[GGA-PBE] ordered Sc0.5In0.5N [#115]: density = 5.081 g/cm³, mean distance to the nearest neighbour = 2.133 Å, mean distance from Sc to its 4 nearest neighbours = 2.112 Å, mean distance from In to its 4 nearest neighbours = 2.194 Å
[GGA-PBE] In [I4/mmm]: density = 7.034 g/cm³; vs experiment: density = 7.31 g/cm³ (face-centred tetragonal, 293 K)